Calculated properties

| Crystal | Symmetry | Case | Theory | Remark | Formation energy E$_{f}$ [eV] |
|---|---|---|---|---|---|
| Zn$_{4}$Al$_{3}$ | P6$_{3}$/m | V$_\text{Zn}^{×}$ (next to 3 Al and 9 Zn), 28-atom supercell, Al-rich conditions | PBEsol | doubtful | 0.29 |
| ordered Ge$_{1.5}$Si$_{3.5}$C | P3m1 | V$_\text{Ge}^{×}$ (next to 4 Si), pure-element reservoirs, 48-atom supercell | LDA | doubtful: it includes the strain energy of another functional's geometry | 1.47 |
| Ti$_{2}$MoNi$_{9}$ | P4/mmm | V$_\text{Ni}^{×}$ (site 1 of 4), pure-element reservoirs, 48-atom supercell | LDA | doubtful: it includes the strain energy of another functional's geometry | 1.94 |
| hexagonal LaH$_{3}$O$_{3}$ | - | V$_\text{O}^{×}$, pure-element reservoirs, 28-atom supercell | PBEsol+D3(BJ) | doubtful: it includes the strain energy of another functional's geometry | 4.19 |
| ordered Sn$_{0.0625}$Ge$_{0.0625}$Si$_{0.875}$ | Cm | V$_\text{Si}^{×}$ (site 13 of 14), pure-element reservoirs, 48-atom supercell | mBEEF | doubtful: it includes the strain energy of another functional's geometry | 4.21 |
| W2Ir5Pt | Amm2 | neutral W vacancy (site 2 of 2), 32-atom cell, from the pure elements | MACE-MPA-0 (machine-learned potential) | - | 2.64 |
| Fe$_{3}$Si | P4/mmm | V$_\text{Si}^{×}$, 32-atom supercell, Fe-rich conditions | PBEsol | - | 2.53 |
| HfV3Al2C2 | P3m1 | neutral C vacancy (next to 3 Hf and 3 V), 32-atom cell, from the pure elements | PET-OMAD-S (machine-learned potential) | - | 2.63 |
| V8Rh | I4/mmm | neutral V vacancy (next to 2 Rh and 6 V), 27-atom cell, Rh-rich | vdW-DF3-opt2 | doubtful: it includes the strain energy of another functional's geometry | 2.77 |
| MnAl$_{5}$ | P2$_{1}$/m | Al$_\text{i}^{×}$, 36-atom supercell, Al-rich conditions | AM05 | doubtful: it includes the strain energy of another functional's geometry | 1.37 |
| NaTl$_{2}$AlF$_{6}$ | Fm$\bar{3}$m | Tl$_\text{Al}^{×}$, pure-element reservoirs, 40-atom supercell | r2SCAN+D3(BJ)-ATM | - | 8.38 |
| Cs$_{2}$Li$_{2}$ThSe$_{4}$ | C2/m | Li$_\text{Se}^{×}$ (3-fold site), pure-element reservoirs, 27-atom supercell | PET-OMat-S (machine-learned potential) | - | 5.12 |
| MgScZr | P4/nmm | Zr$_\text{Sc}^{×}$, pure-element reservoirs, 24-atom supercell | SevenNet-0 (machine-learned potential) | - | 0.26 |
| Ag$_{4}$Cu$_{3}$ | R3m | V$_\text{Cu}^{×}$ (site 1 of 3), 28-atom supercell, Ag-rich conditions | r2SCAN+D3(BJ) | doubtful: it includes the strain energy of another functional's geometry | 1.14 |
| Ba$_{2}$CuAuO$_{4}$ | P4/mmm | V$_\text{Cu}^{×}$, pure-element reservoirs, 32-atom supercell | SevenNet-l3i5 (machine-learned potential) | - | 1.78 |
| FeTa$_{2}$O$_{6}$ | C2/m | V$_\text{O}^{×}$ (next to 1 Ta), pure-element reservoirs, 36-atom supercell | HSE06 | doubtful: it includes the strain energy of another functional's geometry | 6.55 |
| ZrRh2Cu | P4/mmm | neutral C interstitial, 32-atom cell, from the pure elements | PBEsol | doubtful | -0.66 |
| La$_{2}$Pd$_{3}$InSi$_{4}$ | P$\bar{4}$m2 | In$_\text{Si}^{×}$ (site 2 of 3), pure-element reservoirs, 30-atom supercell | HSE06 | doubtful: it includes the strain energy of another functional's geometry | 0.66 |
| ordered In$_{0.5}$Sc$_{0.5}$N | Pmc2$_{1}$ | V$_\text{In}^{×}$, pure-element reservoirs, 32-atom supercell | PBEsol | - | 6.80 |
| LaHfNbN3 | P21/m | neutral La vacancy, 24-atom cell, from the pure elements | HSE06 | doubtful: it includes the strain energy of another functional's geometry | 4.25 |
| GaAl$_{5}$P$_{3}$As$_{3}$ | Pm | V$_\text{P}^{×}$ (site 2 of 3), pure-element reservoirs, 24-atom supercell | PBEsol | - | 3.77 |
| ScV$_{3}$B$_{8}$ | P6/mmm | Vac$_\text{Sc}^{×}$, pure-element reservoirs, 48-atom supercell | optB86b-vdW | doubtful: it includes the strain energy of another functional's geometry | 4.50 |
| InAl$_{2}$As$_{2}$Sb | P3m1 | V$_\text{Sb}^{×}$ (next to 1 Al and 3 In), pure-element reservoirs, 48-atom supercell | r2SCAN+rVV10 | - | 0.98 |
| Nb3WV2C6 | Pm | neutral Nb vacancy (site 3 of 3), 24-atom cell, from the pure elements | MACE-MPA-0 (machine-learned potential) | - | 4.09 |